r²SCAN gives V3Co2SiN [No. 227] a ρ of 6.93 g cm⁻³, an atomization energy per atom of 5.47 eV atom⁻¹ and a N(E_F) of 0.595 per eV per atom. r²SCAN predicts that TiTa17C9 [No. 160] has a ρ of 14.45 g cm⁻³, an atomization energy per atom of 8.43 eV atom⁻¹ and a N(E_F) of 0.171 per eV per atom. r²SCAN+rVV10 gives orthorhombic GeSe a ρ of 5.32 g cm⁻³, a decomposition energy (negative if stable) of 29 meV/atom and an atomization energy per atom of 3.59 eV atom⁻¹. In the lab, it shows a density of 5.52 g/cm³ (orthorhombic) and a cohesive energy of 642 kJ/mol, or 3.33 eV per atom (heats of formation). r²SCAN gives PbSn2O5 [Pbam] a ρ of 7.66 g cm⁻³, a decomposition energy (negative if stable) of 63 meV/atom and an atomization energy per atom of 4.60 eV atom⁻¹. r²SCAN gives Mg4CuAg3Sb4 [No. 119] a ρ of 6.20 g cm⁻³, a decomposition energy (negative if stable) of 37 meV/atom and an atomization energy per atom of 2.72 eV atom⁻¹. r²SCAN predicts that MoN [Pm-3m] has a ρ of 7.98 g cm⁻³, an atomization energy per atom of 5.65 eV atom⁻¹ and a N(E_F) of 0.38 per eV per atom. When MoN (hexagonal) is measured, the density is 9.2 g/cm³ (298 K). PBEsol gives Sc3ZrON3 [Pm-3m] a ρ of 5.27 g cm⁻³, a decomposition energy (negative if stable) of 0 meV/atom and a N(E_F) of 0.23 per eV per atom. rev-vdW-DF2 predicts that hexagonal Ge2Sb2Te5 [No. 164] has a ρ of 6.31 g cm⁻³ and a decomposition energy (negative if stable) of 4 meV/atom. In experiments on it, the density is 6.441 g/cm³ (trigonal, X-ray density). r²SCAN predicts that Zr2Ti2Nb5Pb [No. 123] has a ρ of 8.13 g cm⁻³, an atomization energy per atom of 5.56 eV atom⁻¹ and a N(E_F) of 1.111 per eV per atom. r²SCAN+U predicts that CuO [No. 154] has a ρ of 6.81 g cm⁻³ and a decomposition energy (negative if stable) of 81 meV/atom. Experimentally, CuO (tenorite, C2/c) has a density of 6.5 g/cm³. r²SCAN predicts that Be7SiN6 [No. 21] has a ρ of 2.93 g cm⁻³, a decomposition energy (negative if stable) of 120 meV/atom and an atomization energy per atom of 5.44 eV atom⁻¹. r²SCAN predicts that Li6Ca2SnS6 [No. 148] has a ρ of 2.54 g cm⁻³, a decomposition energy (negative if stable) of 32 meV/atom and an atomization energy per atom of 3.90 eV atom⁻¹.